Computed values

[DFT (PBEsol)] TiHfU2Cs2Te10 in P2/m: average bond length from Ti to its 8 closest atoms = 2.869 Å, average bond length from Hf to its 8 closest atoms = 2.905 Å